First-principles data

Calculations on tetragonal TiNb5W2Al4 (#107) (sheared by +1.2% between the [110] and [001] axes) with mTASK yield an electronic density of states near the Fermi level (within about 0.4 eV) of 0.612 states/eV per atom. With HISS, we obtain for cubic NbFe4Au (#216) (fixed ZrFe4Au cell) an electronic density of states near the Fermi level (within about 0.2 eV) of 0.371 states/eV per atom, a spin polarisation in the vicinity of the Fermi level of 8.87 % and a largest local magnetic moment (spin contribution) of 3.208 Bohr magnetons. Calculations on InGa5Bi6 (P3m1) (-3% biaxial strain in the (0001) plane) with BEEF-vdW yield an atomic volume of 34 Å^3/atom. With r2SCAN meta-GGA, we obtain for rhombohedral La2Si2Te (#166) (fixed La2Ge2Te cell) a product of resistivity and electron mean free path along the c direction of 145.4 10⁻¹⁶ Ω m².